## gaseous W(PF3)4⁻, doublet, anion of: tetrakis(trifluorophosphine)tungsten
ωB97X-D3(BJ) results
shortest W-P distance (center to ligand): 2.209 Å
longest W-P distance (center to ligand): 2.301 Å
smallest P-W-P angle: 85 degrees
largest P-W-P angle: 173 degrees